{"compound": "TlIn4I5", "space_group": "No. 166", "system": "V_I^{×} (site 3 of 3), periodic cell with 30 atoms", "method": "MS0", "calculated largest energy gap near the Fermi level [eV]": 1.372, "calculated electronic gap between occupied and empty levels [eV]": 0.000}